First-principles data

MgSO4 (I41/amd)
functional: r2SCAN shifted to the HSE06 gap
refractive index for 589 nm light polarised normal to the c axis: 1.64
c-axis refractive index at 589 nm: 1.69
lab value: MgSO4 (orthorhombic): refractive index 1.56 (at 589 nm, 298 K); MgSO4 (phase not stated): refractive index 1.56 (293 K)